* KCl (potassium chloride), thin (110)-oriented layer, roughly 9 angstroms thick: DFT (PBE) electron affinity χ 1.50 eV
* tiemannite (mercury selenide), (110) slab, thickness t = 15.5 Å: HSE06+D3(BJ) electron affinity χ 5.10 eV
* GaIn5TeSe5, two-dimensional crystal: SCAN (remark: doubtful) electron affinity χ 4.06 eV
* ordered In0.5Ga0.5Se in R3m, two-dimensional crystal, 1 ML: HSE06@PBE (remark: doubtful) electron affinity χ 4.14 eV
* zinc-blende Si0.5Ge0.5 (110) surface, H-terminated 11.8 Å slab: HSE06@PBE electron affinity χ 3.20 eV
* GeBi2Te4 in R-3m, two-dimensional crystal, 2L: optB88-vdW electron affinity χ 4.54 eV
* monoclinic sodium hydroxide (010) surface in P2_1/m, thickness t = 5.1 Å: DFT (PBE) electron affinity χ 1.65 eV
* zinc-blende aluminum phosphide (110) surface, thickness t = 3.9 Å: SCAN electron affinity χ 3.72 eV
* Ga2InAs3 (100) surface in Imm2, thickness t = 8.1 Å: HSE06@PBE electron affinity χ 3.64 eV
* MgCdSe2 in I-42d, (110) surface, 17.0 Å film: DFT (PBE) electron affinity χ 4.20 eV
* AlGaPBr, sheet: HSEsol electron affinity χ 4.83 eV
* WSeTe in P-3m1, two-dimensional crystal, 4L: PBE+rVV10L electron affinity χ 3.26 eV
* antifluorite potassium hexabromoplatinate(IV), (111) slab, thickness t = 17.3 Å: PW91 electron affinity χ 5.02 eV
* ZnGeAs2 (zinc germanium arsenide), thin (110)-oriented layer, ~8 Å thick, outermost As replaced by P: HSE06 hybrid DFT electron affinity χ 4.40 eV
* Na2S (sodium sulfide) in Fm-3m, (110) slab, thickness t = 11.3 Å: PBE+D3(BJ) electron affinity χ 2.29 eV
* BiSb3Te6, neutral Te vacancy (site 6 of 6) in a sheet, 20-atom cell: SCAN (remark: doubtful) electron affinity χ 4.41 eV
* PTaC2 in R3m, (11-20) surface, 6.1 Å film: r2SCAN+SOC electron affinity χ 3.83 eV
* ordered AlP0.5As0.25Sb0.25 (11-20) surface in R3m, thickness t = 4.1 Å: DFT-LDA electron affinity χ 3.93 eV
* PbSe (lead selenide), thin (001)-oriented layer, roughly 9 angstroms thick: DFT-LDA electron affinity χ 4.04 eV
* HgK2O2 (100) surface in I4/mmm, thickness t = 7.8 Å: DFT (PBEsol) electron affinity χ 1.46 eV
* KO3Br, thin (11-20)-oriented layer, ~12 Å thick, outermost O replaced by Se: PBE0@PBE electron affinity χ 2.77 eV
* PbSi9 (11-20) surface in R3m, thickness t = 5.9 Å: DFT (PBE) electron affinity χ 3.99 eV
* ZrSiC2 (10-10) surface in P6_3mc, thickness t = 14.2 Å: HSE06@PBE electron affinity χ 2.81 eV
* ordered YSc0.5Al0.5N2 (11-20) surface in R-3m, thickness t = 6.6 Å: DFT (PBE) electron affinity χ 1.99 eV